We ran RPBE ΔSCF on r2SCAN+rVV10 geometries on a surface O atom (bonded to Ir, and to Mo of the adsorbate; 0.9 Å above the adsorbate-free surface's top heavy atom) beside reacted MoOCl4 (split into Cl3MoO (on Ir and O) and Cl (on Ir)) on Ir(111)-(2×2)-O (θ = 1/4, fcc sites) (coverage = 0.98/nm2) (remark: its lab check passed, but had no case like this; other products may be lower) and found that its O 1s BE (vs. E_F, one-point calibration to experiment) is 530.34 eV.

When a shorted FeCAP made of (001)-oriented Pca21 ZrO2 and Mo(110) electrodes (8 cation planes thick, bcc Mo strained to fit the film, abrupt single-domain model, polarization counted from cubic fluorite, with 1/2 O added and 1/2 H added for each outermost cation at its top interface, polarized away from the top interface, planes counted from the interface that the polarization points away from) is calculated with r2SCAN+rVV10 (remark: not checked against measurements), the local density of states at the Fermi energy in cation plane 7 is 0.0079 per eV per cation and the local density of states at the Fermi energy in cation plane 8 is 0.15 per eV per cation.

When the band of the symmetric N-C stretch of CH3 bonded to N (3 modes per cell) at the reacting site after the step O-H* + HfCp(NMe2)3 → O-Hf(NMe2)3* + CpH on α-cristobalite SiO2(101) with 4.9 single silanols per nm² (1.6 nm² cell) is calculated with rev-vdW-DF2 (remark: not checked against measurements; the product may have lower forms), the infrared intensity per cell for polarization perpendicular to the surface is 100 km/mol.

When an indium-on-phosphorus antisite defect in ZB indium(III) phosphide (charge +1, spin 3/2, about Td symmetry, nucleus: In with 4 P at 2.55 to 2.57 Å, 6.49 Å from the atom with the most spin, mean of 12 alike) is calculated with DD-PBE0 on HSE06 geometries (remark: the isotropic part lacks core polarization), the indium-115 isotropic HFC constant is 19.3 MHz and the axial hyperfine parameter b for indium-115 (with A∥ = a + 2b) is 2.44 MHz.

When gaseous GeCl2(NMe2) (name: dichloro(dimethylamido)germanium) is calculated with G0W0@ωB97X-D3(BJ)//ωB97X-D3(BJ) (remark: not checked against measurements), the IE of occupied level 1, numbered from the top with degenerate levels merged is 8.5 eV, the IE of occupied level 2, numbered from the top with degenerate levels merged is 9.3 eV, the IE of occupied level 3, numbered from the top with degenerate levels merged is 10.2 eV, the IE of occupied level 4, numbered from the top with degenerate levels merged is 11.5 eV, the IE of occupied level 5, numbered from the top with degenerate levels merged is 11.8 eV and the IE of occupied level 6, numbered from the top with degenerate levels merged is 11.8 eV.

We ran r2SCAN+rVV10 on the band of the antisymmetric C-H stretch of CH3 bonded to O (4 modes per cell) at the reacting site after the step N-H* + SiPh(OMe)3 → N-SiPh(OMe)2* + MeOH on β-Si3N4(0001) with 6.0 NH2/nm² and 6.0 NH/nm² (cell covering 1.5 square nanometres) (remark: such values missed their lab check in r2SCAN+rVV10; the product may have lower forms) and found that its lowest harmonic frequency in the band is 3053 1/cm, its ω_harm (highest mode of the band) is 3081 1/cm, its harmonic vibrational frequency for an electric field normal to the surface is 3080 1/cm and its IR frequency in the harmonic approximation, with the E-field along the surface is 3067 1/cm.

We ran r²SCAN on an O atom (bonded to 3 In and 1 Ga; 2.92 Å from the defect) at an O vacancy (charge +2; the missing O was bonded to 3 In and 1 Ga; nearest metals In at 2.1 Å, Ga at 2.4 Å, In at 2.5 Å, In at 2.7 Å and Ga at 3.3 Å) in amorphous InGaO_x (In/Ga = 3/1) (remark: such values missed their lab check; a learned potential made the glass) and found that its ¹⁷O quadrupole coupling C_Q (eQV_zz/h) is 1.88 MHz and its EFG asymmetry parameter η is 0.46.

We ran HSE on m-phase HfO2 (P21/c) containing magnesium at 6.25% and niobium at 12.5% of all cations (fully relaxed, single Hf26Nb4Mg2O64 SQS) (remark: not checked against measurements) and found that its ε_∞ (mean) is 4.38.

We ran BEEF-vdW on rev-vdW-DF2 geometries on an ordered monolayer of the thiol C6H6S (R-SH → RS* + H*, R = phenyl, H* on a surface anion) on bare (110) surface of RuO2 (grafting density 2.55 molecules/nm², 1 per simulation cell) (remark: this kind of calculation missed its lab check; r2SCAN+rVV10's magnetism here may be an artefact; such changes were mostly too negative; without spin, though the layer may be magnetic) and found that its work function change upon coating is -1.12 eV.

When tungsten on Ru sites in the RuAl(110) / Ti-terminated TiN(111) coincidence interface (Γ = 1/1.64 atoms/nm², 13:21 interface supercell, twisted by 11.3°, TiN lattice strained 1.7% and -1.2%) is calculated with RPBE (remark: the same calculation in r2SCAN missed its lab check; an idealized interface, with no sites tried inside the TiN; the conductor would break within itself first), the Rice-Wang change in cleavage work per impurity atom (negative when embrittling), impurity left on the RuAl side of the cleaved interface is -0.95 eV.

We ran r2SCAN+rVV10 on a bilayer of GaSe-type Ga2SSe (Se-Ga-Ga-S from the bottom) on GaS with its upper layer shifted 7/12 of the cell's long diagonal from AbbA AccA stacking (sites lettered from the bottom, anions in capitals, strained to a common lattice, AbbA BaaB is at 1/3) (remark: not checked against measurements) and found that its energy difference from the AbbA BaaB stacking is 10.28 meV per unit cell, its interlayer gap Δz between the interfacial atomic planes is 3.335 angstrom and its electrostatic potential difference (vacuum above minus vacuum below) is -212.8 mV.

We ran HSE06 on r2SCAN geometries on an O atom (bonded to 1 In and 2 Ga; 2.87 Å from the defect) at an O vacancy holding two H (charge 0; as two H on metals; the missing O was bonded to 3 Ga; nearest metals Ga at 2.1 Å, Ga at 2.3 Å, Ga at 2.9 Å, Zn at 3.0 Å and Ga at 3.2 Å) in amorphous oxide with a metal composition of In:Ga:Zn = 1:4:1 (remark: such values missed their lab check; a learned potential made the glass; includes a lasting rearrangement of the glass; the sign means little, as η is near 1) and found that its ¹⁷O quadrupole coupling C_Q (eQV_zz/h) is -5.84 MHz.

We ran DFT-LDA on polar orthorhombic (Pca21) ZrO2 with Ca on 6.25% of the cation sites and Nb on 12.5% of the cation sites (stress-free, one quasi-random Zr26Nb4Ca2O64 cell, uniform polarization reversal through the tetragonal structure) (remark: the same calculation in r2SCAN+rVV10 missed its lab check; real films switch at far lower fields) and found that its E_c,int from the path's maximum slope, forward direction is 8.8 MV/cm and its E_c,int from the path's maximum slope, backward direction is 11.6 MV/cm.

When a regular Si-Si bond with added H and F near the interface of nitrided SiO2 on Si(001) (d_int = 1.2 Å (in Si, from interface #1)) is calculated with r²SCAN (remark: one site in one model; shallow levels aren't counted), the stable charge state throughout the Si band gap is 0.00 e.

When Cr on Si's site in 3C-SiC [F-43m] (3C polytype, charge +1, spin 1/2, about D2d symmetry, nucleus: C with 4 Si at 1.88 to 1.89 Å, 3.62 Å from the atom with the most spin, mean of 4 alike) is calculated with HSE, the A(¹³C) principal value (smallest in magnitude) is -0.70 MHz, the ¹³C hyperfine tensor eigenvalue with the second-largest absolute value is -1.13 MHz, the ¹³C hyperfine principal value A_zz (largest in magnitude) is -1.16 MHz and the core contribution to A_iso(¹³C) is 0.43 MHz.

When strontium-doped ZrO2 in the polar Pca2_1 phase, Sr on 6.25% of cation sites with compensating V_O on 3.12% of O sites (film orientation (111), 0% biaxial strain, Zr30Sr2O62 simulation cell, one quasi-random structure) is calculated with r2SCAN+rVV10, the mean polar off-site displacement of the anion sublattice from fluorite is 0.275 angstrom and the mean biaxial stress (tension positive) is -0.1 GPa.